Simulation summary

Within r2SCAN+rVV10 with HSE06 band edges, a Fm-3m Au(111)/P-1 Te3SeO8(001) Schottky contact (remark: this method failed a lab check: a barrier's change between two metals on one substrate) is found to have an electron barrier of 1.62 eV and a hole barrier of 2.30 eV.

I4/mcm Ta2B(001) on I4/mcm Ba3TiS5(001) was studied in r2SCAN+rVV10 with HSE06 band edges (remark: this method failed a lab check: a barrier's change between two metals on one substrate), where its electron barrier equals 0.262 eV and its hole barrier equals 1.94 eV.

Within r2SCAN+rVV10 with HSE06 band edges, P-3m1 Ag2F(10-10) on R-3m CuGaO2(01-12) (remark: this method failed a lab check: a barrier's change between two metals on one substrate) is found to have an electron barrier of 1.55 eV and a hole barrier of 0.894 eV.

Within r2SCAN with HSE06 band edges, a Li contact to GaAs(110) (remark: this method failed a lab check: a barrier's change between two contacts on one III–V crystal; this method failed a lab check: a barrier's change between two nitrides or other such compounds on Si or Ge) is found to have an electron barrier of 0.500 eV and a hole barrier of 0.725 eV.

Within r2SCAN+rVV10 with HSE06 band edges, monolayer PtTe2 on TiTe2 (remark: this method failed a lab check: a barrier's change between two contacts, against spectra) is found to have an electron barrier of 0.829 eV and a hole barrier of -0.178 eV.

Within r2SCAN with HSE06 band edges, a HfGe contact to Ge(111) is found to have an electron barrier of 0.103 eV and a hole barrier of 0.549 eV.

Within r2SCAN+rVV10 with HSE06 band edges, WO3(001) (monoclinic tungsten trioxide type) covered by Ag(001) is found to have an electron barrier of 0.289 eV.

Within r2SCAN+rVV10 with HSE06 band edges, a Pm-3m HoTl(110)/P21 HfZrO4(10-2) [ferroelectric hafnia (210)] Schottky contact (remark: this method failed a lab check: a barrier's change between two metals on one substrate; 4f levels left out) is found to have an electron barrier of 1.17 eV and a hole barrier of 4.55 eV.

Within r2SCAN+rVV10 with HSE06 band edges, MgO(001) (rock salt type) covered by Cr(110) is found to have an electron barrier of 2.76 eV.

Within r2SCAN+rVV10 with HSE06 band edges, a Cmcm BaPd(010)/I-42d CuPN2(101) Schottky contact (remark: this method failed a lab check: a barrier's change between two metals on one substrate) is found to have an electron barrier of 2.03 eV and a hole barrier of 1.26 eV.

Within r2SCAN+rVV10 with HSE06 band edges, a Pmmn Cu3Al(001)/R-3m NaYS2(0001) Schottky contact (remark: this method failed a lab check: a barrier's change between two metals on one substrate) is found to have an electron barrier of 2.62 eV and a hole barrier of 0.558 eV.

Within r2SCAN+rVV10 with HSE06 band edges, an I41md TaP(101)/P63/mmc WSe2(0001) Schottky contact (remark: this method failed a lab check: a barrier's change between two metals on one substrate) is found to have an electron barrier of 0.582 eV and a hole barrier of 0.833 eV.

a Fm-3m Au(111)/P4/nmm Ba2OTe(001) Schottky contact was studied in r2SCAN+rVV10 with HSE06 band edges (remark: this method failed a lab check: a barrier's change between two metals on one substrate), where its electron barrier equals 0.984 eV and its hole barrier equals 1.43 eV.

Within r2SCAN+rVV10 with HSE06 band edges, a Pm-3m RuAl(110)/P63/mmc SrAgP(10-10) Schottky contact (remark: this method failed a lab check: a barrier's change between two metals on one substrate) is found to have an electron barrier of 0.837 eV and a hole barrier of 0.106 eV.

Within r2SCAN+rVV10 with HSE06 band edges, a Fm-3m Al(111)/P21 HfZrO4(10-2) [ferroelectric hafnia (210)] Schottky contact (remark: this method failed a lab check: a barrier's change between two metals on one substrate) is found to have an electron barrier of 1.42 eV and a hole barrier of 4.30 eV.

Within r2SCAN+rVV10 with HSE06 band edges, a Fm-3m Au(110)/I-42d MgGeAs2(110) Schottky contact (remark: this method failed a lab check: a barrier's change between two metals on one substrate) is found to have an electron barrier of 0.724 eV and a hole barrier of 0.789 eV.

a Pnma NiSi(111)/Fm-3m HfO2(111) Schottky contact was studied in r2SCAN+rVV10 with HSE06 band edges (remark: this method failed a lab check: a barrier's change between two metals on one substrate), where its electron barrier equals 1.59 eV and its hole barrier equals 3.85 eV.

a Fm-3m Ag(111)/P-3m1 Ge2Sb2Te5(0001) Schottky contact was studied in r2SCAN+rVV10 with HSE06 band edges (remark: this method failed a lab check: a barrier's change between two metals on one substrate), where its electron barrier equals -0.133 eV and its hole barrier equals 0.466 eV.

a Pnma Co2Si(001)/I4/mmm Ca4Bi2O(001) Schottky contact was studied in r2SCAN+rVV10 with HSE06 band edges (remark: this method failed a lab check: a barrier's change between two metals on one substrate), where its electron barrier equals 0.735 eV and its hole barrier equals 0.188 eV.

Fm-3m Cu(111) on P4/nmm BaZrN2(001), fit 2 was studied in r2SCAN+rVV10 with HSE06 band edges (remark: this method failed a lab check: a barrier's change between two metals on one substrate), where its electron barrier equals 1.65 eV and its hole barrier equals 0.335 eV.

a Pm-3m TiRu(110)/R-3m RbDyO2(10-14) Schottky contact was studied in r2SCAN+rVV10 with HSE06 band edges (remark: this method failed a lab check: a barrier's change between two metals on one substrate; 4f levels left out), where its electron barrier equals 1.04 eV and its hole barrier equals 3.99 eV.

Within r2SCAN+rVV10 with HSE06 band edges, a P63/mmc Mo2GaC(10-10)/F-43m ZnTe(110) Schottky contact (remark: this method failed a lab check: a barrier's change between two metals on one substrate) is found to have an electron barrier of 0.984 eV and a hole barrier of 1.05 eV.

a Fm-3m Ni(110)/Pnma CaH2(001) Schottky contact, coincidence cell 3 was studied in r2SCAN+rVV10 with HSE06 band edges (remark: this method failed a lab check: a barrier's change between two metals on one substrate), where its electron barrier equals 0.933 eV and its hole barrier equals 3.20 eV.

Within r2SCAN+rVV10 with HSE06 band edges, Cmcm Fe3Al2Si4(010) on Fm-3m RbCl(100) (remark: this method failed a lab check: a barrier's change between two metals on one substrate) is found to have an electron barrier of 1.04 eV and a hole barrier of 5.26 eV.

a Ru contact to InGaP2(110) was studied in r2SCAN with HSE06 band edges (remark: this method failed a lab check: a barrier's change between two contacts on one III–V crystal; this method failed a lab check: a barrier's change between two nitrides or other such compounds on Si or Ge), where its electron barrier equals 0.508 eV and its hole barrier equals 1.23 eV.

Within r2SCAN+rVV10 with HSE06 band edges, a P-3m1 ZrTe2(0001)/P-4m2 InGaP2(001) [zincblende (100)] Schottky contact, coincidence cell 2 (remark: this method failed a lab check: a barrier's change between two metals on one substrate) is found to have an electron barrier of 1.63 eV and a hole barrier of 0.151 eV.

Within r2SCAN+rVV10 with HSE06 band edges, a P63/mcm Zr5Si3(10-10)/R3m MoS2(0001) Schottky contact (remark: this method failed a lab check: a barrier's change between two metals on one substrate) is found to have an electron barrier of 0.526 eV and a hole barrier of 0.885 eV.

a P-3m1 Sb2Te(0001)/P-1 HfZrO4(001) [baddeleyite (001)] Schottky contact was studied in r2SCAN+rVV10 with HSE06 band edges (remark: this method failed a lab check: a barrier's change between two metals on one substrate), where its electron barrier equals 1.78 eV and its hole barrier equals 3.59 eV.

Within r2SCAN+rVV10 with HSE06 band edges, a Pm-3m TiTc(100)/Pm-3m SrZrO3(100) Schottky contact (remark: this method failed a lab check: a barrier's change between two metals on one substrate) is found to have an electron barrier of 1.73 eV and a hole barrier of 3.12 eV.

an Im-3m Mo(110)/I-42d AgAlTe2(101) Schottky contact, coincidence cell 2 was studied in r2SCAN+rVV10 with HSE06 band edges (remark: this method failed a lab check: a barrier's change between two metals on one substrate), where its electron barrier equals 1.33 eV and its hole barrier equals 0.628 eV.

Within r2SCAN+rVV10 with HSE06 band edges, a P63/mmc WB2(10-12)/I4/mmm Ba2SnO4(001) Schottky contact (remark: this method failed a lab check: a barrier's change between two metals on one substrate) is found to have an electron barrier of 1.20 eV and a hole barrier of 3.22 eV.

Within r2SCAN+rVV10 with HSE06 band edges, Ga2O3(010) (β-gallia structure) covered by In(101) is found to have an electron barrier of 0.980 eV.